Computed values

Crystal	Symmetry	Case	Theory	Remark	Formation enthalpy [eV]
Bi2In9Sn	P4/mmm	neutral vacant In site (Va_In) (site 4 of 4), supercell size: 24 atoms, reference: pure elements	GAM	doubtful: it includes the strain energy of another functional's geometry	0.60
Cd5Rh2	Pbam	neutral Ar in an interstitial position (Ar_i), Rh-rich case, periodic cell with 28 atoms	rev-vdW-DF2	doubtful: it includes the strain energy of another functional's geometry	4.04